Simulation summary

When a free-standing HfO2 slab (parent phase: antipolar orthorhombic Pbca, orientation: (201), cation layers: 8) (indexed on a 10.0 × 5.2 × 5.0 Å cell, with 3 H2O taken up on each face per 74 Å² cell) is calculated with r2SCAN+rVV10 (remark: not checked against measurements), the energy with respect to the bulk monoclinic (P21/c) phase and isolated H2O at 0 K is 233.0 meV per cation and the energy of the parent bulk crystal relative to the bulk monoclinic (P21/c) phase is 24.0 meV per cation.
When O_i in a melt-quenched a-InGaZnO4 model, dT/dt = -3 K/ps during the quench (mean over sites) is calculated with DD-PBE0 (remark: a learned potential made the glass; not checked against measurements; it may sooner change its charge at some sites; a lower hop is often missed), the lowest single-hop barrier (charge -2, the spare oxide ion moves on) is 0.76 eV.
When interstitial Mo in cubic ordered In0.25Al0.75P [P-43m] (an ordered alloy) is calculated with G₀W₀@r2SCAN + r2SCAN relaxation energies (remark: a lower state may be missing; less sure for a partly filled d or f shell; the host's gap may be too narrow; not converged with the cell's size; not checked against measurements), the transition level ε(+/0) measured from the VBM is 1.36 eV.
When a complex of O-site F and Mg-site Ga in rock-salt MgO (charge +1, spin 1/2, about C4v symmetry) is calculated with r2SCAN on HSE06 geometries (remark: this charge is never the stable one), the integrated spin density summed over all F sites is 0.09 electrons, the integrated spin density summed over all Ga sites is 0.41 electrons, the integrated spin density summed over all Mg sites is 0.08 electrons and the integrated spin density summed over all O sites is 0.42 electrons.
When the reaction Ir(EtCp)(chd)* → Ir(chd)* + (EtCp)* on Ir(111) precovered with 3.7 NH per nm² (1.61 nm² cell, chd: 1,3-cyclohexadiene) is calculated with r2SCAN+rVV10//rev-vdW-DF2 (remark: the same calculation in rev-vdW-DF2 missed its lab check on clean surfaces' barriers; the layer has a lower arrangement that the search missed; the search may have missed a lower arrangement of the layer; DFT didn't follow the whole path; the saddle is mainly another motion than the bond's breaking; it binds differently on the clean surface; the clean surface's value is doubtful), the transition-state energy relative to that on the clean surface, both referenced to the gas phase is 1.07 eV.
We ran ωB97M-V/C-PCM//B3LYP-D4 on Si–N bond cleavage in SiH(OH)2-NHSiH3 (a silicon nitride cluster model) by HF2⁻ with NH4⁺ in aqueous solution (3 further explicit waters, etchant at 1 mol/L, its parts already together, associative path) (remark: this method missed its lab check) and found that its ΔG of the reactant complex vs. separated reactants (25 °C) is 12.6 kJ/mol, its relative Gibbs energy of TS1 (Si-F formation, 25 °C, separated reactants taken as zero) is 36.3 kJ/mol, its free energy of intermediate 1 (adduct) at 25 °C with respect to the separated reactants is 31.8 kJ/mol, its relative free energy of the second transition structure (H transfer) at 25 °C, with the sum of the isolated reactants set to zero is 57.3 kJ/mol, its Gibbs free energy change from the separated reactants to the second intermediate, an adduct, at 25 °C is 1.7 kJ/mol and its free energy at 25 °C of the third activated complex (cleavage of the Si-N bond) with the separated reactants taken as zero is 8.2 kJ/mol.
When an O atom (bonded to 4 Ga at 1.95 to 2.12 Å) in amorphous In-Ga-O with In:Ga = 1:2 (defect-free, quenched sample 5) is calculated with LAK on r2SCAN geometries (remark: such values missed their lab check; a learned potential made the glass; the sign means little, as η is near 1), the ¹⁷O QCC (C_Q) is -2.71 MHz.
We ran HSE06 on r2SCAN geometries on a Ga atom (bonded to 4 O; 3.77 Å from the defect) at an O vacancy holding one H (charge +1; as H on metal; the missing O was bonded to 4 In; nearest metals In at 2.0 Å, In at 2.2 Å, In at 2.4 Å, In at 2.6 Å and In at 3.3 Å) in amorphous In-Ga-O with In:Ga = 3:1 (remark: such values missed their lab check; a learned potential made the glass) and found that its NQCC C_Q for Ga-71 is -28.3 MHz.
When an O atom (bonded to 3 Ga at 1.86 to 1.90 Å) in amorphous Ga-Zn-O with Ga:Zn = 5:1 (defect-free, quenched sample 6) is calculated with LAK on r2SCAN geometries (remark: such values missed their lab check; a learned potential made the glass), the ¹⁷O QCC (C_Q) is 5.31 MHz.
We ran r2SCAN ΔSCF on r2SCAN+rVV10 geometries on an O atom (bonded to C, and to Ti of the surface) of intact adsorbed Mo(CO)6 on clean C54-TiSi2(001) (coverage 0.64 per nm²) (remark: its lab check passed, but had no case like this; the thin slab distorts; the surface is metastable, as it has a lower form; at best metastable, as a reacted form is lower) and found that its EB(O 1s) (EF = 0, calibrated to one experimental line) is 532.38 eV.
We ran RPBE on r2SCAN geometries on Sc diffusion via vacancies in hexagonal AlTi2N [P6_3/mmc] (on Al's site, paired with a vacancy of Al) (remark: not checked against measurements) and found that its solute–vacancy binding enthalpy at 0 K (positive when the pair is bound) is -0.01 eV.
When the aqueous cleavage of the Si-Si bond of Si(SiH3)F2-SiH3 (a cluster model of silicon) by water (6 further explicit waters, in pure water, associative path) is calculated with ωB97M-V/C-PCM//B3LYP-D4 (remark: this method missed its lab check; in ωB97M-V/SMD it lies below a neighboring minimum, so is no barrier from that side), the TS3 Gibbs energy vs. free reactants (2 H transfers, 25 °C) is 71.2 kJ/mol.
When a complex of In-site Mg and O-site N in bixbyite In2O3 [Ia-3] (charge +2, spin 1, on the In site with 6 O at a mean 2.19 Å, about C1 symmetry, nucleus: In with 5 O at 2.10 to 2.17 Å, 3.47 Å from the atom with the most spin) is calculated with PBEsol on HSE06 geometries, the quadrupolar coupling constant CQ of ¹¹⁵In is 231 MHz and the net spin within the atom's Voronoi cell is 0.009 electrons.
We ran HSE06 on r2SCAN geometries on an O atom (bonded to 1 In and 2 Ga; 2.39 Å from the defect) at an O vacancy holding one H (charge -1; as H on metal; the missing O was bonded to 1 In, 1 Ga and 2 Zn; nearest metals Zn at 1.6 Å, Zn at 1.8 Å, Ga at 2.2 Å, In at 2.3 Å and Zn at 2.6 Å) in amorphous 1:3:6 indium-gallium-zinc oxide (remark: such values missed their lab check; a learned potential made the glass; it may ionize in a larger cell; metals trap two of the electrons, and in HSE06 such forms are almost never as stable as charge +1) and found that its ¹⁷O QCC (C_Q) is 5.41 MHz.
We ran rev-vdW-DF2 on the transition state for diffusion of S into the Ti(0001) surface (1.9 S atoms/nm², between its most stable site up to 2.15 Å deep and that 2.15 to 4.3 Å deep) (remark: magnetic, but relaxed without spin) and found that its Δr_max (host atoms) is 0.99 Å and its elastic strain energy stored in the host lattice is 2.24 eV.
We ran HSE06 on a complex of Hf-site Sr and an O vacancy defect in ordered Hf0.5Zr0.5O2 [Pc] (an ordered alloy, in its lowest form at each charge) (remark: the supercell may bias an open shell's anisotropy; not checked against measurements) and found that its CTL (-1/-2) referenced to the valence band edge, cell volume changed hydrostatically by -1.5% is 4.834 eV, its CTL (-1/-2) referenced to the valence band edge, cell volume changed hydrostatically by +1.5% is 4.774 eV, its defect level E(-1/-2) − Ev, (001) biaxial strain of -2% is 4.870 eV, its defect level E(-1/-2) − Ev, (001) biaxial strain of +2% is 4.748 eV, its defect level E(-1/-2) − Ev, uniaxially stressed along [100] to -1% strain is 4.784 eV and its defect level E(-1/-2) − Ev, uniaxially stressed along [100] to +1% strain is 4.820 eV.
When a complex of Al-site Si and Al-site Si in θ-Al2O3 (charge +1, spin 1/2, on the Al site with 4 O at a mean 1.77 Å and the Al site with 4 O at a mean 1.77 Å, about Cs symmetry, nucleus: O with 2 Si at 1.73 Å and 1 Al at 1.88 Å, 1.73 Å from the atom with the most spin) is calculated with r2SCAN on HSE06 geometries (remark: this charge is never the stable one), the ¹⁷O CQ is 4.81 MHz and the net spin within the atom's Voronoi cell is 0.127 electrons.
When a complex of C-site P and Si-site Sc in 4H-SiC (4H polytype, charge +1, spin 1/2, on the quasi-cubic site of C and the quasi-cubic site of Si, about Cs symmetry, nucleus: C with 3 Si at 1.86 to 1.91 Å and 1 Sc at 2.14 Å, with the most spin) is calculated with r2SCAN on HSE06 geometries (remark: in a test radical the isotropic part was over 25% off the all-electron value), the ¹³C Fermi contact term a is 98.9 MHz and the b(¹³C) (where A∥ = a + 2b) is 52.6 MHz.
When the band of the O-H stretch of weakly hydrogen-bonded OH bonded to Si (the highest in wavenumber of 3 such; one mode per cell) at the reacting site after the step O-H* + HfI4 → O-HfI3* + HI on SiO2(101) (α-cristobalite, 4.9 single silanols/nm²) (1.6 nm² cell) is calculated with PBEsol (remark: not checked against measurements; the product may have lower forms), the IR intensity per cell with the field normal to the surface is 1.2 km/mol.
We ran rev-vdW-DF2 on the dissociation of adsorbed SiH4 into adsorbed SiH3 and H on Ni/Si-terminated NiSi(111) with 6.9 preadsorbed Cl atoms per nm² (1.16 nm² cell) and found that its dTS(Si-H), breaking bond is 2.22 Å, its transition-state imaginary-mode wavenumber with immobile slab atoms, sign dropped is 447 cm^-1, its net adsorbate charge at the transition state from Bader analysis is 0.03 e and its ΔE_ZPE‡ for the forward reaction is -0.07 eV.
We ran ωB97M-V//r2SCAN+rVV10 on the ligand transfer F* + AlCl(CH3)2 → Cl* + AlF(CH3)2, which hands Cl to a top Al atom (originally bonded to 6 F; already with 1 Cl in place of as many F) on 6-fold site of α-AlF3(01-12) (1.92 nm² cell) (remark: not checked against measurements) and found that its reactant adsorption energy before reaction (negative means binding) is -2.19 eV.
When the reaction N-H* + SiH3Cl → N-SiH3* + HCl (first ligand exchange) on β-Si3N4(0001) with 6.0 NH2 and 6.0 NH per nm² (1.50 nm² cell) is calculated with rev-vdW-DF2//r2SCAN+rVV10 (remark: r2SCAN+rVV10 missed its lab check on barriers), the activation barrier from an intermediate is 0.48 eV, the ETS relative to the separated reactants is 0.04 eV, the reverse reaction barrier, measured from an intermediate is 0.41 eV and the effective activation barrier E_eff (maximum height of any state above any preceding state, desorption included) is 0.63 eV.
When interstitial C in monoclinic ZrO2 [P21/c] (net spin 1 μB at charge +3 and 0 μB at charge +2, in a metastable form at charge +3) is calculated with HSE06 (remark: one charge is never the lowest (negative U); such energies were too low in their lab check), the vertical luminescence energy for conduction-band electron capture, initial defect charge +3 is 2.73 eV.
When a Ga atom (bonded to 4 O; 2.89 Å from the defect) at interstitial H (charge +1; as a hydroxyl; nearest metals Zn at 2.3 Å, Ga at 2.6 Å, In at 2.6 Å, In at 2.7 Å and Ga at 2.9 Å) in amorphous 2:3:1 indium-gallium-zinc oxide is calculated with r2SCAN (remark: not checked against measurements; a learned potential made the glass; without the cell's charged background, about 0.2 eV higher per unit of positive charge; with the core hole its sign may differ), the initial-state Ga 1s binding energy relative to the average for gallium in the defect-free film is 0.06 eV and the initial-state Ga 1s core-level shift (CLS) from the same atom's binding energy in the pristine structure is 0.13 eV.